Calculated properties

formula & system & method & remark & result \\
\hline
freestanding (111)-oriented ZrO$_2$ thin film 6 cation layers thick, cut from the ferroelectric orthorhombic Pca2_1 phase & polar axis c, OH⁻ and H⁺ added on the positive and negative faces (1 × each), co-doped 2 Gd for Zr and 1 O vacancy per 46 Å² cell, dopants in the positive face's top cation layer & r2SCAN+rVV10 & not checked against measurements; includes a lasting rearrangement of the host & dopant formation energy with bixbyite Gd$_2$O$_3$ as source and monoclinic ZrO$_2$ as sink -0.881 eV per Gd \\
unsupported (101) thin film of I41/amd anatase TiO$_2$ with a thickness of 6 metal-atom layers & 2 × 1 lateral supercell, no passivation, Gd_Ti ×2 and V_O ×1 per 39 Å² cell, dopants in the mid-slab layers & r2SCAN+rVV10 & not checked against measurements & solution energy (taking up bixbyite Gd2O3 and giving off rutile TiO2) 0.952 eV per Gd; unsigned change in vacuum-level step relative to the undoped film 0.26 eV \\